Computed values

Ca2Au2Al, (100) surface slab, thickness t ≈ 15 Å (ordered-cell indices), Hg substitution at the outermost Au sites | vdW-DF-C09 | work function 1.8 eV
Mg3ZrAu2 in Pmc21 | PBEsol (remark: without LO-TO splitting) | highest zone-center phonon frequency 308 cm-1
Ba2Mg2Ag2AlGa in Pm | PBEsol | density of states within about 0.4 eV of the Fermi level 0.647 states/eV per atom | energy of mixing from BaMgAgGa and BaMgAgAl in the R3m structure 0.196 meV/atom
AgSn2Bi (100) in P21/m, 7.9 Å thin film | WC | density of states within about 0.2 eV of the Fermi level 0.382 states/eV per atom